Calculated properties

| compound | symmetry | functional | remark | maximum zone-center phonon frequency (no LO-TO splitting) [cm⁻¹] |
|---|---|---|---|---|
| Rb2HgTe | Fm-3m | r2SCAN | without LO-TO splitting | 81 |